Simulation summary

Calculations on the surface dissociation step CHNH* + * → CNH* + H* on N/Ti-terminated TiN(100) with rev-vdW-DF2 (remark: this method missed its lab check) yield a barrier height from the adsorbed reactant to the transition state of 1.38 eV.

Calculations on the surface reaction CH3CC_ads → CH3_ads + C2_ads on RuAl(100), Al termination with r2SCAN+rVV10//rev-vdW-DF2 (remark: the same calculation in rev-vdW-DF2 missed its lab check) yield a barrier height from the adsorbed reactant to the transition state of 1.09 eV.